Computed values

Crystal, Space group, System, Method, Result
SnSiGe2, P-4m2, "neutral Sn-on-Ge antisite, 32-atom cell", r2SCAN+rVV10, computed widest gap near the Fermi level 0.217 eV; computed gap between filled and empty levels 0.217 eV
w-BN, P63mc, "neutral H interstitial, 36-atom cell, N-rich", PBE, formation energy 5.26 eV